First-principles data

When TaNi12Si3 (Im-3m, cubic) (temperature: 1600) is calculated with PET-MAD, by classical dynamics at 300 K, the αL(300 K) from MD with a universal MLIP is 13.5 ×10⁻⁶ K⁻¹.